Simulation summary

- AlCmO3 (R-3c), temp. 600 K: r²SCAN Λ_median of heat-carrying phonons 1.4 nm, median group velocity vg of the heat carriers 2.9 km s⁻¹, median lifetime of heat-carrying phonons 0.42 ps
- LaTmO3 (Pnma), temp. 300 K: r²SCAN Λ_median of heat-carrying phonons 36 nm, median group velocity vg of the heat carriers 2.7 km s⁻¹, median lifetime of heat-carrying phonons 12 ps
- Rb2CeSc2S6 (C2/m), at 600 K: r2SCAN+rVV10 Λ_median of heat-carrying phonons 6.7 nm, median group velocity vg of the heat carriers 2.2 km s⁻¹, median lifetime of heat-carrying phonons 3.3 ps
- KYP4O12 (C2/c), at 600 K: r²SCAN Λ_median of heat-carrying phonons 1.7 nm, median group velocity vg of the heat carriers 2.4 km s⁻¹, median lifetime of heat-carrying phonons 0.79 ps
- ordered Ga0.5Al1.5O3 (R-3), temp. 600 K: r²SCAN Λ_median of heat-carrying phonons 33 nm, median group velocity vg of the heat carriers 5.3 km s⁻¹, median lifetime of heat-carrying phonons 4.9 ps
- La3AlS6 (Cmc2_1), temp. 300 K: r2SCAN+rVV10 Λ_median of heat-carrying phonons 83 nm, median group velocity vg of the heat carriers 2.3 km s⁻¹, median lifetime of heat-carrying phonons 30 ps
- Al2S3 (R-3c), temp. 300 K: r²SCAN Λ_median of heat-carrying phonons 23 nm, median group velocity vg of the heat carriers 4.0 km s⁻¹, median lifetime of heat-carrying phonons 5.0 ps
- Ba3LaS4 (P2/c), temp. 600 K: r2SCAN+rVV10 Λ_median of heat-carrying phonons 40 nm, median group velocity vg of the heat carriers 2.1 km s⁻¹, median lifetime of heat-carrying phonons 17 ps
- BaSrSi (Pnma), temp. 600 K: r²SCAN Λ_median of heat-carrying phonons 7.5 nm, median group velocity vg of the heat carriers 1.6 km s⁻¹, median lifetime of heat-carrying phonons 4.7 ps
- Cu2ZnSiTe3S (Cm), temp. 600 K: r²SCAN Λ_median of heat-carrying phonons 54 nm, median group velocity vg of the heat carriers 2.2 km s⁻¹, median lifetime of heat-carrying phonons 20 ps
- Ba4Mn3TiO12 (R-3m), at 600 K: r2SCAN+U Λ_median of heat-carrying phonons 20 nm, median group velocity vg of the heat carriers 3.0 km s⁻¹, median lifetime of heat-carrying phonons 5.4 ps
- Li4Be3(PO4)3Cl (P-43n), at 300 K: r²SCAN Λ_median of heat-carrying phonons 120 nm, median group velocity vg of the heat carriers 4.0 km s⁻¹, median lifetime of heat-carrying phonons 30 ps
- Ba6TeS5 (C2/m), temp. 600 K: r2SCAN+rVV10 Λ_median of heat-carrying phonons 30 nm, median group velocity vg of the heat carriers 1.9 km s⁻¹, median lifetime of heat-carrying phonons 14 ps
- Sr4SiP4 (P4_2/nmc), temp. 300 K: r2SCAN+rVV10 Λ_median of heat-carrying phonons 88 nm, median group velocity vg of the heat carriers 2.8 km s⁻¹, median lifetime of heat-carrying phonons 27 ps
- chalcopyrite ZnSiSb2, temp. 300 K: r2SCAN+rVV10 Λ_median of heat-carrying phonons 450 nm, median group velocity vg of the heat carriers 2.3 km s⁻¹, median lifetime of heat-carrying phonons 180 ps
- Cd2SnGeAs4 (I-4), temp. 300 K: r2SCAN+rVV10 Λ_median of heat-carrying phonons 250 nm, median group velocity vg of the heat carriers 2.1 km s⁻¹, median lifetime of heat-carrying phonons 100 ps